Computed values

When C_i migration in ruthenium monoaluminide [#221] (at the highest saddle for diffusion in three dimensions, C next to 2 Ru and 2 Al) is calculated with r2SCAN meta-GGA (remark: rough, from a coarse k-mesh), the V_rel is 10.9 Å^3.
We ran r2SCAN meta-GGA on the point defect Ag_Sc in scandium trialuminide [#221] and found that its relaxation volume in a 216-site supercell is 0.3 Å^3, its d_min(defect–Al) is 2.87 Å and its Bader charge on the Ag point-defect atom is -0.71 e.
When the point defect As_Si in β-trisilicon tetranitride (in its lowest form at each charge) is calculated with DD-r2SCAN (remark: not checked against measurements), the relaxation volume for q = -3, EF at the VBM is 9.3 Å^3, the relaxation volume for q = -3, EF at the CBM is 2.5 Å^3, the gradient of formation energy against tensile biaxial strain, (001) plane, charge -3, p-type limit (EF at VBM) is -251 meV/%, the strain derivative of the defect formation energy for uniaxial stress along [100] (tensile strain positive), charge state -3, EF at the VBM, minimum over defect orientations is -149 meV/% and the formation energy change per unit tensile strain under [100] uniaxial stress, highest value over orientations, q = -3, EF at the valence band maximum is -23 meV/%.
We ran DD-r2SCAN on Mn on Sn's site in rutile SnO2 [P42/mnm] (in its lowest form at each charge) (remark: not checked against measurements) and found that its relaxation volume in charge state 0 is -8.5 Å^3.
We ran DD-r2SCAN on the point defect Re_In in bixbyite diindium trioxide (in its lowest form at each charge) (remark: not checked against measurements) and found that its relaxation volume for q = +2, EF at the VBM is -3.0 Å^3 and its relaxation volume for q = +2, EF at the CBM is 8.4 Å^3.
When the point defect H_i in hafnium(IV) oxide [#29] (in its lowest form at each charge) is calculated with HSE06 hybrid DFT (remark: not checked against measurements), the relaxation volume for q = +1, EF at the VBM is 1.8 Å^3, the relaxation volume for q = +1, EF at the CBM is 3.2 Å^3, the gradient of formation energy against tensile biaxial strain, (001) plane, charge +1, p-type limit (EF at VBM) is -29 meV/% and the strain derivative of the defect formation energy under uniaxial tension along [100], charge state +1, Fermi level at the VBM is -32 meV/%.
When Cu on Zn's site next to a vacancy of O in wurtzite ZnO [P63mc] (in its lowest form at each charge) is calculated with DD-r2SCAN (remark: not checked against measurements), the relaxation volume for q = -1, EF at the VBM is -11.3 Å^3, the relaxation volume for q = -1, EF at the CBM is -13.7 Å^3, the gradient of formation energy against tensile biaxial strain, (001) plane, charge -1, p-type limit (EF at VBM) is 140 meV/%, the strain derivative of the defect formation energy for uniaxial stress along [100] (tensile strain positive), charge state -1, EF at the VBM, minimum over defect orientations is 29 meV/% and the formation energy change per unit tensile strain under [100] uniaxial stress, highest value over orientations, q = -1, EF at the valence band maximum is 43 meV/%.
When Mg on Ga's site in beta-Ga2O3 [C2/m] (in its lowest form at each charge) is calculated with HSE06 hybrid DFT (remark: not checked against measurements), the relaxation volume in charge state 0 is 4.1 Å^3.
When Hf on Zr's site next to a vacancy of Zr in monoclinic ZrO2 [P21/c] (in the lowest form on its migration path) is calculated with HSE06 hybrid DFT (remark: a rival form or path lies close; not checked against measurements), the relaxation volume for q = -4, EF at the VBM is 7.2 Å^3 and the relaxation volume for q = -4, EF at the CBM is 9.4 Å^3.
When interstitial I in Cu [Fm-3m] (most stable site, I takes a site of Cu and pushes that atom out, I next to 13 Cu, host Cu displaced off the lattice sites) is calculated with r2SCAN meta-GGA (remark: rough, from a coarse k-mesh), the V_rel is 38.3 Å^3.
We ran r2SCAN meta-GGA on the point defect Rh_Ir in iridium (remark: the same calculation in PBEsol missed its lab check) and found that its V_rel is -0.5 Å^3, its dE_f/dε for biaxial strain in the (111) plane, tension positive is 18 meV/% and its formation energy change per unit tensile strain under [100] uniaxial stress is 5 meV/%.
When the point defect Mn_i in 4H-carborundum [#186] (in the lowest form on its migration path) is calculated with HSE06 hybrid DFT (remark: not checked against measurements), the relaxation volume for q = +2, EF at the VBM is 12.7 Å^3 and the relaxation volume for q = +2, EF at the CBM is 13.4 Å^3.
We ran DD-r2SCAN on C on O's site next to interstitial H in α-Al2O3 [R-3c] (in its lowest form at each charge) (remark: not checked against measurements) and found that its relaxation volume in charge state 0 is 6.4 Å^3.
We ran r2SCAN meta-GGA on the point defect Ti_Al in zirconium trialuminide [#139] (the 4e Al site, D023 structure) and found that its relaxation volume in a 200-site supercell is 3.0 Å^3, its d_min(defect–Al) is 2.82 Å, its displacement of the Ti defect atom from its site center is 0.19 Å and its Bader charge on the Ti point-defect atom is 0.73 e.
We ran HSE06 hybrid DFT on V_Ga-H_i in CuAu-I ordered InGaAs2 (an ordered alloy, in its lowest form at each charge) (remark: not checked against measurements) and found that its relaxation volume for q = -2, EF at the VBM is -6.3 Å^3, its relaxation volume for q = -2, EF at the CBM is -39.4 Å^3, its gradient of formation energy against tensile biaxial strain, (001) plane, charge -2, p-type limit (EF at VBM) is 63 meV/%, its lower limit over orientations of the formation energy vs. tensile strain slope, [100] uniaxial stress in the tetragonal setting, charge -2, Fermi energy at the valence band edge is 30 meV/% and its upper limit over orientations of the formation energy vs. tensile strain slope, [100] uniaxial stress in the tetragonal setting, charge -2, Fermi energy at the valence band edge is 32 meV/%.
We ran HSE06 hybrid DFT on N_P-V_P in gallium monophosphide (in its lowest form at each charge) (remark: not checked against measurements) and found that its relaxation volume for q = +1, EF at the VBM is -27.7 Å^3, its relaxation volume for q = +1, EF at the CBM is -30.8 Å^3, its (dE_f/dε_∥)_min over orientations, (001) biaxial strain, tension positive, q = +1, EF = E_VBM is 111 meV/%, its biaxial strain coefficient of the defect formation energy ((001) plane, tensile positive), highest value over all orientations, charge state +1, Fermi energy at the valence-band edge is 231 meV/%, its strain derivative of the defect formation energy for uniaxial stress along [110] (tensile strain positive), charge state +1, EF at the VBM, minimum over defect orientations is 26 meV/% and its formation energy change per unit tensile strain under [110] uniaxial stress, highest value over orientations, q = +1, EF at the valence band maximum is 164 meV/%.
When C_B-V_N in c-boron nitride (in its lowest form at each charge) is calculated with HSE06 hybrid DFT (remark: the pair may not be bound; not checked against measurements), the relaxation volume for q = +2, EF at the VBM is -0.2 Å^3, the relaxation volume for q = +2, EF at the CBM is 0.8 Å^3, the gradient of formation energy against tensile biaxial strain, (001) plane, charge +2, p-type limit (EF at VBM) is 9 meV/%, the strain derivative of the defect formation energy for uniaxial stress along [110] (tensile strain positive), charge state +2, EF at the VBM, minimum over defect orientations is -2 meV/% and the formation energy change per unit tensile strain under [110] uniaxial stress, highest value over orientations, q = +2, EF at the valence band maximum is 11 meV/%.
When the point defect F_i in zinc blende SiGe (an ordered alloy, in the lowest form on its migration path) is calculated with r2SCAN meta-GGA (remark: not checked against measurements), the relaxation volume for q = -1, EF at the VBM is 6.4 Å^3 and the relaxation volume for q = -1, EF at the CBM is 9.2 Å^3.
When the point defect P_Si in titanium disilicide [#70] (with a the shortest axis and c the longest) is calculated with r2SCAN meta-GGA, the relaxation volume in a 192-site supercell is -1.6 Å^3, the d_min(defect–Ti) is 2.50 Å and the Bader charge on the P point-defect atom is -1.16 e.
When substitutional As solute on the Ga site at a coherent (111) twin boundary in gallium monoarsenide [#216] (a rotation twin, charge 0) is calculated with r2SCAN (VASP), the V_rel (far from the fault) is 11.2 Å^3.
When the point defect V_P in indium monophosphide (in its lowest form at each charge) is calculated with r2SCAN meta-GGA, the relaxation volume for q = +1, EF at the VBM is -8.5 Å^3, the relaxation volume for q = +1, EF at the CBM is 5.2 Å^3, the (dE_f/dε_∥)_min over orientations, (001) biaxial strain, tension positive, q = +1, EF = E_VBM is 19 meV/%, the biaxial strain coefficient of the defect formation energy ((001) plane, tensile positive), highest value over all orientations, charge state +1, Fermi energy at the valence-band edge is 60 meV/%, the strain derivative of the defect formation energy for uniaxial stress along [110] (tensile strain positive), charge state +1, EF at the VBM, minimum over defect orientations is -5 meV/% and the formation energy change per unit tensile strain under [110] uniaxial stress, highest value over orientations, q = +1, EF at the valence band maximum is 65 meV/%.
We ran r2SCAN meta-GGA on interstitial S in wurtzite AlN [P63mc] (in the lowest form on its migration path) (remark: depends on the cell's size; a rival form or path lies close; not checked against measurements) and found that its relaxation volume for q = -2, EF at the VBM is 21.5 Å^3 and its relaxation volume for q = -2, EF at the CBM is 8.0 Å^3.
We ran r2SCAN meta-GGA on the point defect Al_Ir in intermetallic IrAl [#221] and found that its relaxation volume in a 108-site supercell is 2.6 Å^3 and its Bader charge on the Al antisite is 1.60 e.
When the point defect C_O in magnesium monoxide (in its lowest form at each charge) is calculated with DD-r2SCAN (remark: not checked against measurements), the relaxation volume for q = -1, EF at the VBM is 9.7 Å^3 and the relaxation volume for q = -1, EF at the CBM is -0.7 Å^3.